First-principles data

Crystal  Symmetry  System  Theory  Result
SnGeF4  P2/c  -  the Bethe-Salpeter equation (on r2SCAN's bands)  BSE-calculated electron–hole binding energy of the lowest-lying spin-singlet exciton 0.795 eV; energy separation from S_1 to the first bright excitonic state 0.000 meV; splitting between the lowest singlet and the first non-dark singlet 0.000 meV; total oscillator strength density of the lowest-lying bright exciton 2.90 per nm³; polarization-maximized oscillator strength of the lowest bright excitonic transition 8.7 per nm³; singlet–triplet energy gap ΔE_ST 942.1 meV
ErRe2SiC  Cmcm  -  DFT (r2SCAN)  D_calc 12.58 g/cm3; energy relative to competing phases -16 meV per atom; DOS at the Fermi level 0.42 per eV per atom
Zr2HgC  P63/mmc  -  DFT (PBEsol)  theoretical band gap 0.00 eV
Y2MgTlPb2  Immm  spin polarization neglected  DFT (r2SCAN)  E_f -0.49 eV per atom
Ta5Mo2  I4/mmm  -  DFT (r2SCAN)  net magnetic moment μ 0.00 μB per atom
beryllium diboride  P6/mmm  -  PBEsol with the coupling to phonons  Sommerfeld constant γ 2.25 mJ/(mol K²)
Tl2GeAs2  Ibam  -  r2SCAN+rVV10  net magnetic moment μ 0.00 μB per atom
TiAu2Zn  P4/mmm  -  DFT (r2SCAN)  D_calc 12.92 g/cm3; energy of cohesion 3.63 eV per atom; DOS at the Fermi level 0.504 per eV per atom